Calculated properties

amorphous SiO$_2$ with 4.1×10¹⁴ OH/cm², reaction O-H* + Ru(PhEt)(Et-chd) → O-Ru(PhEt)(Et-chd·H)* (Ru(PhEt)(Et-chd) = (1-ethyl-1,4-cyclohexadiene)(ethylbenzene)ruthenium) at a full inhibitor layer of acetic acid (bound by AcOH + OH* → C2H3O2* + H2O; 3.4 per nm²), less one molecule per cell,, in-plane cell area 1.45 nm², pressure of the gas 10 Pa by transition-state theory on HSE06-D3(BJ)//r2SCAN+rVV10 (remark: not checked against measurements; a spectator ligand has slipped on or left its metal; an unconfirmed saddle; crowded by its periodic images; one patch of a glass that a learned potential made; the slab has a lower form; with estimated vibrations) -> Arrhenius E$_a$ of the reaction from the adsorbed state at 250 °C 1.90 eV, log10(k/s⁻¹) from the adsorbed state at 250 °C -5.3, log10(forward TOF / s⁻¹) at 250 °C, without the back reaction -12.8